uncovered (0001) face of ruthenium, surface Ru atom (bonded to 9 Ru, and to N of the adsorbate; level with the adsorbate-free surface's top heavy atom; one of 2 alike) beside the adsorbed product of the step SiMe3* → SiMe2* + Me* (earlier: SiMe3(NMe2) dissociates at its bond to NMe2), surface coverage 0.99 nm⁻² by PBEsol ΔSCF on r2SCAN+rVV10 geometries (remark: its lab check passed, but had no case like this; the product may have lower forms) => binding energy of the Ru 3d5/2 photoemission line (zero at the Fermi level, calibrated using one measured line) 279.82 eV, EB(Ru 3d5/2) − EB(substrate Ru 3d5/2) -0.17 eV